Within r²SCAN+rVV10, monoclinic MgV2O6(001) grown on fluorite ThO2(110) is found to have an interfacial work of separation of 0.978 J m⁻², a minimum interfacial distance of 1.80 Å and an interfacial dipole of 2.17 eV.
Within r²SCAN+rVV10, tetragonal GeO2(100) grown on hexagonal BaAgP(10-10) is found to have an interfacial work of separation of 0.741 J m⁻², a minimum interfacial distance of 2.34 Å and an interfacial dipole of 2.22 eV.
hexagonal BaAgSb(0001) grown on rhombohedral Bi2GeTe4(0001) was studied in r²SCAN+rVV10, where its interfacial work of separation equals 0.448 J m⁻², its minimum interfacial distance equals 3.32 Å and its interfacial dipole equals -2.32 eV.
Fm-3m Al(110) on P63/mmc CaIn2P2(0001), fit 2 was studied in r²SCAN+rVV10, where its minimum interfacial distance equals 2.71 Å and its interfacial dipole equals -0.227 eV.
fcc Rh(100) grown on monoclinic YTaO4(001) was studied in r²SCAN+rVV10 (remark: this method failed a lab check: work of separation), where its interfacial work of separation equals 1.56 J m⁻².
tetragonal TiAl(101) grown on rhombohedral Y6WO12(10-11) was studied in r²SCAN+rVV10, where its minimum interfacial distance equals 1.81 Å and its interfacial dipole equals 1.30 eV.
tetragonal MgF2(100) on cubic BaSnO3(100), lattice match 2 was studied in r²SCAN+rVV10 with HSE06 band edges, where its valence band step from the substrate to the film equals -3.19 eV and its conduction band step from the substrate to the film equals 3.86 eV.
the interface between TiN(001) and anti-rutile-type Ti2N(101) was studied in r²SCAN+rVV10, where its interfacial work of separation equals 2.78 J m⁻², its work of adhesion (capped at twice the metal surface energy) equals 2.78 J m⁻², its Young contact angle θ_Y equals 56.1 deg and its interface spacing equals 1.93 Å.
orthorhombic SrZnO2(001) on ilmenite-type CaSnO3(0001) was studied in r²SCAN+rVV10 with HSE06 band edges, where its valence band step from the substrate to the film equals 0.695 eV and its conduction band step from the substrate to the film equals -0.253 eV.
Within r²SCAN+rVV10, rhombohedral Bi(01-12) grown on cubic ScPt3(111), lattice match 4 is found to have an interfacial work of separation of 1.98 J m⁻², a minimum interfacial distance of 2.74 Å and a Φ(film) − Φ(substrate) of -0.859 eV.
CsCl-type TlCl(110) on tetragonal CuInS2(110) was studied in r²SCAN+rVV10 with HSE06 band edges, where its valence band step from the substrate to the film equals -1.26 eV and its conduction band step from the substrate to the film equals -0.182 eV.
Within r²SCAN+rVV10 with HSE06 band edges, the Cd(10-10)/single-layer PdSe2 junction (remark: this method failed a lab check: a barrier's change between two contacts, against spectra) is found to have an n-type SBH of 0.663 eV and a p-type SBH of 1.58 eV.
Within r²SCAN+rVV10, orthorhombic OsAs2(001) grown on tetragonal CuInS2(101) is found to have an interfacial work of separation of 1.47 J m⁻², a minimum interfacial distance of 2.24 Å and an interfacial dipole of -0.424 eV.
Within r²SCAN+rVV10, the interface between TiAl(101) and anti-rutile-type Ti2N(110) is found to have an interfacial work of separation of 3.04 J m⁻², a work of adhesion (capped at twice the metal surface energy) of 3.04 J m⁻², a Young contact angle θ_Y of 61.1 deg and an interface spacing of 1.85 Å.
Within r²SCAN, the Y-Rh-Cd compound Y3Rh2Cd3 (No. 189) is found to have a modulus of elasticity in shear of 29 GPa and a Young's modulus (Y) of 78 GPa.
P63/mmc Hf(0001) on R-3m YOF(0001) was studied in r²SCAN+rVV10 with HSE06 band edges (remark: this method failed a lab check: a barrier's change between two metals on one substrate), where its n-type SBH equals 1.68 eV and its p-type SBH equals 4.98 eV.
Within r²SCAN+rVV10, Fm-3m Pd(110) on Cmce LaOS(201), fit 4 (remark: this method failed a lab check: work of separation) is found to have an interfacial work of separation of 1.83 J m⁻².
tetragonal CdZnTe2(001) [zincblende (100)] grown on rock-salt MgO(100) was studied in r²SCAN+rVV10, where its interfacial work of separation equals 0.417 J m⁻², its minimum interfacial distance equals 1.99 Å and its interfacial dipole equals 1.15 eV.
F-43m BAs(110) on Fddd Ag2SO4(111), fit 2 was studied in r²SCAN+rVV10 with HSE06 band edges, where its valence band step from the substrate to the film equals 1.78 eV and its conduction band step from the substrate to the film equals 0.375 eV.
In0.125Al0.8125Ga0.0625N/GaN on GaN(0001) was studied in HSE06 + spin-orbit coupling, where its conduction band step from the first layer to the second layer equals -0.566 eV, its computed E_g(first layer) equals 4.22 eV and its computed E_g(second layer) equals 3.22 eV.
orthorhombic BeSiN2(100) contacted by fcc Cu(111) was studied in r²SCAN+rVV10 with HSE06 band edges (remark: this method failed a lab check: a barrier's change between two metals on one substrate), where its n-type SBH equals 3.78 eV and its p-type SBH equals 2.72 eV.
orthorhombic NaAlF4(010) on cubic PbSe(110) was studied in r²SCAN+rVV10 with HSE06 band edges, where its valence band step from the substrate to the film equals -5.43 eV and its conduction band step from the substrate to the film equals 3.56 eV.
hexagonal TaS2(0001) grown on rock-salt LiF(100) was studied in r²SCAN+rVV10 (remark: this method failed a lab check: work of separation), where its interfacial work of separation equals 0.293 J m⁻².
Within r²SCAN+rVV10 with HSE06 band edges, orthorhombic Si2N2O(110) on rhombohedral MgTiO3(01-12) is found to have a valence band step from the substrate to the film of 0.594 eV and a conduction band step from the substrate to the film of 1.98 eV.
Within r²SCAN+rVV10 with HSE06 band edges, hexagonal MoTe2(0001) on monoclinic Sc2Si2O7(010) is found to have a valence band step from the substrate to the film of 2.05 eV and a conduction band step from the substrate to the film of -3.12 eV.
orthorhombic Na2PtO2(001) on SiC(110) (F-43m) was studied in r²SCAN+rVV10 with HSE06 band edges, where its valence band step from the substrate to the film equals -1.96 eV and its conduction band step from the substrate to the film equals -0.999 eV.
Within r²SCAN+rVV10 with HSE06 band edges, orthorhombic AgCu2PS4(110) on cubic ScPtSb(100) is found to have a valence band step from the substrate to the film of -1.66 eV and a conduction band step from the substrate to the film of 0.0574 eV.
the palladium gold arsenide Pd6Au5As (No. 71) was studied in r²SCAN, where its enthalpy of formation equals -0.19 eV per atom.
cubic Ge(100) on tetragonal Ba2CaWO6(001) was studied in r²SCAN+rVV10 with HSE06 band edges, where its valence band step from the substrate to the film equals 3.49 eV and its conduction band step from the substrate to the film equals -0.0850 eV.
Within r²SCAN+rVV10 with HSE06 band edges, cubic CsAu(110) on orthorhombic AgCuS(010) is found to have a valence band step from the substrate to the film of -0.826 eV and a conduction band step from the substrate to the film of -0.884 eV.
Within r²SCAN+rVV10, orthorhombic Ir2Si(010) grown on pyrochlore Bi2Ir2O7(110) is found to have an interfacial work of separation of 2.23 J m⁻², a minimum interfacial distance of 1.68 Å and a Φ(film) − Φ(substrate) of 0.861 eV.
hexagonal WSe2(0001) grown on tetragonal SnF4(001) was studied in r²SCAN+rVV10, where its interfacial work of separation equals 0.242 J m⁻², its minimum interfacial distance equals 3.09 Å and its interfacial dipole equals -2.00 eV.